| compound | symmetry | case | method | result |
|---|---|---|---|---|
| Cs<sub>4</sub>SnPbCl<sub>12</sub> (cesium tin lead chloride) | P4/mmm | - | PET-OMAD-S (machine-learned potential) | volume 31.2 Å³/atom |
| PtPdSi<sub>2</sub> (platinum palladium silicide) | Pmc2<sub>1</sub> | (110)-oriented surface, 9.2 Å film | GGA-PBE | surface formation energy 1.06 J/m2 |
| AgP2SbSe6 | C2 | sheet, 1 layer | MACE-MPA-0+D3(BJ) (machine-learned potential) | cleavage energy 0.32 J/m2 |
| Ca<sub>3</sub>Ag<sub>3</sub>As<sub>2</sub>P | P-62m | - | PET-MAD-S 1.6 (machine-learned potential) | elastic stiffness constant C<sub>44</sub> 41.79 GPa; maximum zone-centre vibrational frequency of the computational cell 241.7 cm-1; alloy formation enthalpy from the P-62m parent compounds CaAgAs and CaAgP 4.704 meV atom⁻¹; Voigt-Reuss-Hill Poisson ratio ν<sub>VRH</sub> 0.243; longitudinal wave velocity of the polycrystalline aggregate 4.609 km s⁻¹; S-wave velocity of the polycrystalline material 2.684 km s⁻¹ |